DFT results

Crystal & Space group & System & Method & Remark & Phonon frequency at 50% thermal conductivity accumulation [THz] & Phonon mean free path (MFP) at which cumulative κ reaches 50% of the total [nm] \\
\hline
3C-silicon carbide & F-43m, cubic & point defect Zn_Si, RTA at 300 K, 1×10^20 uncharged defects per cm³, each with 2 unpaired electrons & HSE06 (partly with r2SCAN force constants) + T-matrix and Boltzmann transport & the same calculation in r2SCAN missed its lab check; leaves out scattering by the defect's spin or reorientation; may not be converged in the phonon mesh; rough, as its spin state depends on the k-points & 2.0 & 2000 \\